First-principles data

vdW-DF2 gives In substituting for Zn (site 4 of 4) in Mg4Zn4S5Se3 (P3m1) (1 in 12) (remark: doubtful: it includes the strain energy of another functional's geometry) a substitution energy E_sub of 1.47 eV.

r2SCAN predicts that a Bi atom occupying a Pb lattice site (Bi_Pb) (site 3 of 3) in Pb3Sn2S4Se (C2) (1 in every 15 substituted) (remark: doubtful) has a substitution energy E_sub of 1.10 eV.

mBEEF gives Te substituting for Sb in Ca3InNSb2 (Immm) (1 in 10) (remark: doubtful: it includes the strain energy of another functional's geometry) a substitution energy E_sub of -1.51 eV.

SevenNet-l3i5 (machine-learned potential) gives Au substituting for Pt in PtAg2Cu3 (Cm) (1 in 9) a substitution energy E_sub of 0.26 eV.

r2SCAN predicts that In substituting for Ni in FePt2Ni (P4/mmm) (1 in 8) has a substitution energy E_sub of 0.06 eV.

HSE06 predicts that a Bi atom occupying a Sn lattice site (Bi_Sn) in YIn2SnSe4 (P2/m) (1 in every 4 substituted) (remark: doubtful: it includes the strain energy of another functional's geometry) has a substitution energy E_sub of -0.25 eV.

r2SCAN predicts that a Si atom occupying a Ga lattice site (Si_Ga) in La5Ga2 (C2/c) (1 in every 8 substituted) has a substitution energy E_sub of -0.22 eV.

r2SCAN gives a W atom occupying a Hf lattice site (W_Hf) in CaHfCu4Al2 (P-6m2) (1 in every 4 substituted) a substitution energy E_sub of 2.21 eV.

r2SCAN predicts that P substituting for Se (site 3 of 3) in Cd4Se3Te (R3m) (1 in 12) has a substitution energy E_sub of 2.20 eV.

r2SCAN+D3(BJ) predicts that an Y atom occupying a Bi lattice site (Y_Bi) (next to 3 Cl and 3 Se) in Bi2SSeCl2 (P3m1) (1 in every 8 substituted) has a substitution energy E_sub of -5.04 eV.

r2SCAN+D3(BJ) gives Au substituting for Ag (8-fold site) in Ag2CuAsO4 (P1) (1 in 10) a substitution energy E_sub of 1.16 eV.

PBEsol gives an As atom occupying a Sb lattice site (As_Sb) (site 1 of 2) in Sc8SnSb5 (I-4) (1 in every 10 substituted) a substitution energy E_sub of -0.55 eV.